Calculated properties

PET-MAD, in a cluster expansion on structures that the potential relaxed and DFT didn't run on intermetallic Ca2PdCu (P2_1/m), pair: Cu Pd finished: order–disorder transition temperature from an MLIP-based cluster expansion = 220 K, temperature at which the structure becomes fully disordered in a cluster expansion trained on machine-learning potential energies = 250 K, proportion of antisites at 1000 K predicted by a cluster expansion of machine learning interatomic potential energies = 50 %, cluster-expansion ordering energy based on a machine-learned interatomic potential = 13 meV/atom